DFT results

We ran r2SCAN-L on Li2ZnGeS4 in I-42m (remark: doubtful) and found that its electron band mass is 0.31 m_0.
We ran HSE on CuO6Sc3 in P-1 (+3% equibiaxial strain in (010), other strain components zero) and found that its computed electronic band gap is 1.95 eV.